Calculated properties

When Hf(CH2)(CH3)Cp2 adsorbed on Hf/N-terminated HfN(100) is calculated with RPBE//rev-vdW-DF2 (remark: the same calculation in rev-vdW-DF2 missed its lab check), the formation energy (against Hf(s), CH4(g) and H2(g)) is 12.85 eV.

When Si₂Cl₆* → SiCl₂SiCl₃* + Cl* on NiSi(111) (Ni/Si-terminated) with 1.3 nm⁻² of preadsorbed N,N'-diisopropylacetamidinate (1.54 nm² cell, iPr-amd: N,N'-diisopropylacetamidinate) is calculated with harmonic transition-state theory on rev-vdW-DF2 (remark: this method missed its lab check on clean surfaces' barriers; may be too fast, as any rise to the separated fragments isn't counted), the log10 of the forward rate constant in s⁻¹ (200 °C) is 8.3, the log10 of the forward rate constant in s⁻¹ (300 °C) is 9.2, the log10 of the forward rate constant in s⁻¹ (400 °C) is 9.9 and the log10 of the reaction probability per collision from the gas (300 °C, if the layer doesn't block it) is -2.6.

We ran r2SCAN+rVV10 on the system of one NH₃ molecule and an unsupported graphene layer with a benzene-like C6 unit cut out and each of the 6 rim atoms functionalized with one H (at the transition state for permeation) and found that its widening of the opening (mean in-plane move of the nearest H atoms away from the guest) is 0.13 Å and its widening of the opening (mean in-plane move of the nearest C atoms away from the guest) is 0.07 Å.

We ran LAK on r2SCAN geometries on a Zn atom (bonded to 4 O; 3.31 Å from the defect) at an O vacancy (charge 0; the missing O was bonded to 1 Ga and 3 Zn; nearest metals Zn at 1.4 Å, Ga at 1.6 Å, Zn at 2.4 Å, Zn at 2.6 Å and Zn at 3.3 Å) in In-Ga-Zn oxide (amorphous, 1:3:6 metal atomic ratio) (remark: such values missed their lab check; a learned potential made the glass; includes a lasting rearrangement of the glass) and found that its quadrupole coupling C_Q of ⁶⁷Zn is 32.9 MHz.